DFT results

Formula  Case  Functional  Remark  Log10 of the net rate per site in s⁻¹, ignoring competing reactions (150 °C)  Log10 of the net rate per site in s⁻¹, ignoring competing reactions (250 °C)  Log10 of the net rate per site in s⁻¹, ignoring competing reactions (350 °C)
bare (110) face of tungsten  reaction HfCp2Me2 → Hf(C5H5)2Me* + Me* (HfCp2Me2 = bis(cyclopentadienyl)dimethylhafnium) at a full inhibitor layer of ethanol (bound by EtOH → C2H5O* + ½ H2; 6.7 per nm²), less one molecule per cell,, 1.48 nm² cell, gas at 10 Pa  transition-state theory on rev-vdW-DF2//r²SCAN+rVV10  not checked against measurements; a product has no bond to the surface, and might desorb; an unconfirmed saddle; the product can fall back, so it assumes a further step that takes 1 s; the reference layer relaxed to a lower form; with estimated vibrations  -24.3  -21.5  -20.7